Computed values

r2SCAN predicts that Sc2FeCuC (#123) has a mean spins by Hirshfeld partitioning (Fe) of 1.97 μB. r2SCAN gives VNi2P2 (#164) a mean spins by Hirshfeld partitioning (V) of 1.23 μB.